Simulation summary

Mo(110) with adsorbed CHCHCHCHCH
functional: optB88-vdW//rev-vdW-DF2
remark: the same calculation in rev-vdW-DF2 missed its lab check
formation energy (against CH4(g) and H2(g)): 3.10 eV

gas-phase ligand exchange Ir(Me-amd)(CO)2 + BH3 → IrH(CO)2 + BH2N(C(CH3)(NCH3))(CH3), Me-amd: N,N'-dimethylacetamidinate
functional: transition-state theory with Eckart tunneling on ωB97M-V//ωB97X-D3(BJ)
remark: not checked against measurements; in ωB97M-V at 300 °C it's limited by the products' separation, so only an upper bound; overstated, as the saddle lies below the reactants; the pair may be trapped as a complex
log10 of the reaction probability per collision (100 °C, high-pressure limit): -2.7
log10 of the reaction probability per collision (200 °C, high-pressure limit): -1.6
log10 of the reaction probability per collision (300 °C, high-pressure limit): -1.0
log10 of the reaction probability per collision (400 °C, high-pressure limit): -0.6

orthorhombic PbPdCa (Pnma, No. 62), r²SCAN geometry, b < a < c setting
functional: hybrid DFT (HSE06)
ballistic conductance per area (across the (111) plane): 0.368 ×10¹⁵ S/m²

monolayer GeSe (SnS type), biaxial strain of +1%, optimized from a polar starting geometry
functional: HSE06 on r2SCAN+rVV10 geometries
remark: not checked against measurements
valence band maximum relative to the vacuum above (at 0.76 of the way from Γ to X): -5.236 eV
conduction band minimum relative to the vacuum above (at 0.76 of the way from Γ to Y): -3.185 eV

CH3O adlayer on the Al/Sc-terminated Al3Sc(111) surface, lateral cell area: 1.16 nm²
functional: RPBE//rev-vdW-DF2
remark: not checked against measurements; the surface itself rearranges; at best metastable in rev-vdW-DF2; may be far too high, as forms that rebuild the surface were set aside
mean formation energy per adsorbate (12.1 per nm², against CH4(g), H2O(g) and H2(g)): 1.28 eV

reaction CH2C* → CH2* + C* on Si-terminated HfSi(210) (axes b < c < a)
functional: harmonic transition-state theory on optB88-vdW//rev-vdW-DF2
remark: the same calculation in rev-vdW-DF2 missed its lab check on barriers
log10 of the forward rate constant in s⁻¹ (200 °C): -8.2
log10 of the forward rate constant in s⁻¹ (300 °C): -4.5
log10 of the forward rate constant in s⁻¹ (400 °C): -1.9

amorphous oxide with a metal composition of In:Ga:Zn = 2:1:2, In atom (with a share of the trapped electrons; neighbours O at 2.08, 2.12, 2.25 and 2.31 Å; nearest metal In at 2.93 Å; 2.76 Å from the defect) at interstitial H (charge -1; as a hydroxyl; nearest metals Zn at 2.4 Å, Ga at 2.5 Å, Ga at 2.6 Å, In at 2.8 Å and Ga at 2.8 Å)
functional: r2SCAN ΔSCF
remark: not checked against measurements; a learned potential made the glass; the structure isn't a minimum in HSE06; it may ionize in a larger cell; metals trap two of the electrons, and in HSE06 such forms are almost never as stable as charge +1; includes a lasting rearrangement of the glass; without the cell's charged background, about 0.2 eV higher per unit of positive charge
core-level In 3d binding-energy shift (relative to its element's mean in the defect-free film): -0.38 eV

amorphous InGaZnO4 of low density (5.53 g/cm³), Zn atom (bonded to 4 O at 1.88 to 2.02 Å), defect-free, quenched sample 4
functional: r2SCAN with semicore states
remark: such values missed their lab check; a learned potential made the glass
quadrupole coupling C_Q of ⁶⁷Zn: -20.3 MHz

Si0.5Ge0.5(100), with OH on each dimer's Si and H on its Ge, on alternate sides of the row, etch step (*Ge)(*GeH)(*Si)Si(OH) + H2O(g) → (*GeH)(*Si)Si(OH)2 + *GeH (H2O breaking the Si-Ge back bond), at the Si that starts bonded to O at 1.66, Si at 2.36, Ge at 2.39 and Ge at 2.47 Å, whose 2.39 Å bond breaks, 1.22 nm² cell
functional: HSE06-D3(BJ)//r2SCAN+rVV10
remark: r2SCAN+rVV10 missed its lab check on barriers; one random arrangement of the alloy
activation barrier (from the adsorbed state): 1.61 eV
transition-state energy (relative to the separated reactants): 0.96 eV
reverse barrier: 1.10 eV

loss of one H atom from adsorbed CH3CHCH to the surface, forming CH3CCH* and H*, on Al-terminated CuAl2(001) (θ phase)
functional: RPBE//rev-vdW-DF2
remark: not checked against measurements
reaction energy (each species adsorbed separately): 0.59 eV

wurtzite GaN alloyed with B at 12.5% of the cation sites, zero stress, single Ga42B6N48 SQS, lowest-energy unconstrained switching path found, 48 f.u. reversed
functional: r2SCAN+rVV10
remark: not checked against measurements
switching barrier: 111.8 meV per formula unit

β-Si3N4 (P63/m, No. 176), Os replacing Si, total magnetization (μB): 2 for q = -4, 1 for q = -5, metastable minimum for q = -5
functional: hybrid DFT (HSE06)
remark: one charge is never the lowest (negative U); the spin is unsure; an unsure charge correction; such barriers missed their lab check, and real ones can be far lower
classical capture barrier from the configuration-coordinate curves (electron capture at charge -4): 0.09 eV
Marcus capture barrier (electron capture at charge -4): 0.06 eV

TaN(001)/a-SiO2/TaN(001) (+4.0 O/nm²), Si atom (bonded to 4 O at 1.59 to 1.67 Å; 5.4 Å into the amorphous SiO2 from the electrode's outer plane) in a stack
functional: r2SCAN ΔSCF
remark: atoms' shifts narrowly missed their lab check; one small model of the interface; the shift's zero is unsure by a few tenths of an eV; the frozen core made Si's shifts 12% too large in test molecules
core-level Si 2p binding-energy shift (relative to the mean line 3 to 5.5 Å from the metal in the amorphous SiO2): -0.20 eV

gaseous ZnHBr, name: bromohydridozinc
functional: ωB97X-D3(BJ)
zero-point energy: 0.197 eV

cubic Cu (Fm-3m, No. 225), substitutional Al-Si pair (both on Cu sites), cell with 108 lattice sites, actual separation 2.70 Å, nominal site separation 2.53 Å, 4 mutual host neighbours
functional: DFT (r2SCAN)
shortest Si-Cu distance: 2.45 Å
displacement of Si off the lattice site: 0.09 Å

Al(N(CH3)2)(CH3)2* → Al(CH3)2* + N(CH3)2* on the Al-terminated Al3Ti(110) surface
functional: RPBE//rev-vdW-DF2
remark: only an estimate, as no saddle converged; further bonds break past the saddle
activation barrier from the adsorbed reactant: 0.62 eV
energy of the transition state relative to the gas-phase reactant: 0.16 eV

GaAl7N8 (Cm), W on Al's site, an ordered alloy, on the 4b site with 4 N neighbours at a mean 1.89 Å, with the pure elements as reservoirs
functional: r2SCAN with HSE06 band edges
remark: not checked against measurements
formation energy with Fermi level in mid gap: 5.20 eV
most stable charge with Fermi level in mid gap: 1 e

gas-phase dissociative electron attachment e⁻ + SiH3(Me-amd) → SiH2(Me-amd)⁻ + H, Me-amd: N,N'-dimethylacetamidinato
functional: ωB97M-V//ωB97X-D3(BJ)
remark: not checked against measurements
thermochemical threshold energy at 0 K: 2.31 eV

bare hexagonal La2O3(0001), surface O atom (bonded to 2 La, and to Hf of the adsorbate; 0.9 Å above the adsorbate-free surface's top heavy atom) beside the adsorbed product of the step HfCl4 → HfCl3* + Cl*, coverage 0.83 per nm²
functional: PBEsol ΔSCF on r2SCAN+rVV10 geometries
remark: its lab check passed, but had no case like this; the product may have lower forms; a little less sure, as it converged slowly
core-level O 1s binding energy (from the vacuum level of the adsorbate-free surface, calibrated to one measured line): 534.48 eV

bare (110) face of RuAl, N atom (bonded to 2 H and C, and to Ru of the surface) of intact adsorbed tBuNH2, areal coverage of 1.00 per square nanometer
functional: r2SCAN+rVV10
bond length N-H: 1.02 Å
bond length N-C: 1.50 Å
bond length N-Ru (to the surface): 2.26 Å
height above the adsorbate-free surface's top heavy atom: 2.4 Å

the aqueous cleavage of the Si-O bond of Si(CH3)3-OSi(OH)3 (a cluster model of a silylated oxide or low-k film) by water (helped by acetic acid), 3 further explicit waters, etchant at 1 mol/L, direct path with no adduct
functional: PBE0-D3(BJ)/SMD//B3LYP-D4
remark: this method missed its lab check
Gibbs energy barrier at 25 °C (largest rise from the reactants or any minimum reached first): 91.1 kJ/mol
log10 of the Eyring rate per bond in s⁻¹ (25 °C, 1 mol/L of etchant): -3.2

polar orthorhombic (Pca21) ZrO2 with Ge on 6.25% of the cation sites, (111) film with εxx = εyy = 0% in the film plane, one Zr30Ge2O64 SQS supercell, homogeneous reversal, former spacer layers carrying the polarization afterwards and former polar layers acting as spacers
functional: DFT (LDA)
remark: not checked against measurements
switching barrier: 16.5 meV per formula unit
energy of the reversed state relative to the start, with the dopants left in place: 0.0 meV per formula unit
spontaneous polarization (half the charge switched along c): 48.0 μC/cm²

a free-standing (100) film of 8 cation layers cut from θ (C2/m) Al2O3, indexed on a 11.8 × 2.9 × 5.6 Å cell, bare
functional: r2SCAN+rVV10
remark: not checked against measurements; the k-mesh can miss a band edge
ionisation energy (mean of both faces): 7.08 eV
electron affinity (mean of both faces): 1.90 eV
calculated band gap (counting any surface states): 5.18 eV

polar orthorhombic (Pca21) Hf0.5Zr0.5O2 with Sn on 6.25% of the cation sites, one Hf15Zr15Sn2O64 quasi-random supercell as a single-domain (001) film, equibiaxial strain of 0%, Voigt axes set with 1 on the long axis and 3 on the polarization vector counted from the fluorite structure
functional: r2SCAN+rVV10
remark: not checked against measurements
elastic constant C44: 93 GPa
elastic constant C55: 87 GPa
elastic constant C66: 131 GPa